Calculated properties

CaFe2F8 [I422] was studied in PBE+U, where its largest local magnetic moment (spin contribution) equals 4.410 Bohr magnetons.
Within PBEsol, TiTaNbN3 [Imm2] is found to have a D(E) averaged from about 0.2 eV below to about 0.2 eV above EF of 0.415 states/eV per atom.